First-principles data

Task: estimate the DD-PBE0 result for Sr substituting for La (site 1 of 2) in cubic La2O3 (space group Ia-3) (1 in 16) (remark: doubtful).
Answer: net spin moment of the cell 0.000 μB and largest spin moment on one atom 0.000 μB

Task: estimate the r2SCAN result for the neutral V_Se defect (next to 4 Mg) in monoclinic Ba1 Mg2 Mn1 Se4 (space group P2₁/m) (32 atoms per supercell).
Answer: net spin moment of the cell 0.001 μB and largest spin moment on one atom 4.088 μB

Q: What does WC give for Fe substituting for B in BN (space group F-43m) (1 in 27)?
A: The net spin moment of the cell is 4.946 μB and the largest spin moment on one atom is 3.429 μB.

Q: What does optB86b-vdW+U give for As substituting for O (site 1 of 5) in Ba2TiSnO6 (space group Pmm2) (1 in 24)?
A: The net spin moment of the cell is 1 μB and the largest spin moment on one atom is 0.350 μB.

Q: What does r²SCAN+rVV10 give for a neutral Rb vacancy (13-fold site) in Rb5CoTeO2 (space group P4/mmm) (36-atom cell)?
A: The net spin moment of the cell is 9 μB and the largest spin moment on one atom is 1.978 μB.

Q: What does vdW-DF-C09 give for a neutral Ga vacancy (site 1 of 2) in InGa2AlP4 (space group P3m1) (32-atom cell)?
A: The net spin moment of the cell is 1.065 μB and the largest spin moment on one atom is 0.386 μB.

Task: estimate the r²SCAN+rVV10 result for the Zn_Mn defect in orthorhombic Mn1 N3 Sr3 (space group Cmcm) (1 out of 4).
Answer: net spin moment of the cell 2.941 μB and largest spin moment on one atom 1.648 μB

Task: estimate the AM05 result for the Au_Mo defect (site 1 of 2) in β-magnesium molybdate (1 out of 4).
Answer: net spin moment of the cell 3 μB and largest spin moment on one atom 0.613 μB

Q: What does r2SCAN give for Cu substituting for W in scheelite SrWO4 (space group I41/a) (1 in 8)?
A: The net spin moment of the cell is 5 μB and the largest spin moment on one atom is 1.094 μB.

Q: What does PBEsol give for Zn substituting for Li in Li2VF6 (space group P42/mnm) (1 in 8)?
A: The net spin moment of the cell is 5 μB and the largest spin moment on one atom is 1.069 μB.

Task: estimate the r²SCAN+rVV10 result for a vanadium-on-Co substitution in ε-cobalt monosilicide (1 out of 16) (remark: doubtful: the moment doesn't fit the electron count, so bands are partly filled on this k-mesh).
Answer: net spin moment of the cell 3.781 μB and largest spin moment on one atom 1.412 μB

Task: estimate the r²SCAN+rVV10 result for the neutral V_Pb defect in tetragonal At2 Cl2 Cs2 Pb1 (space group I4/mmm) (35 atoms per supercell) (remark: doubtful: the moment doesn't fit the electron count, so bands are partly filled on this k-mesh).
Answer: net spin moment of the cell 1.5 μB and largest spin moment on one atom 0.095 μB